Simulation summary

According to B3LYP-D4/C-PCM, the second transition state in the aqueous cleavage of the Si-C bond of Si(OSiH3)2(OH)-CH3 (a cluster model of a low-k organosilicate) by OH⁻ (3 further explicit waters, etchant at 1 mol/L, associative path; at this point: Si-C breaks and H transfer) has a Si–C distance to the leaving group of 2.642 Å and an imag. freq. (abs. value) of 604 cm-1.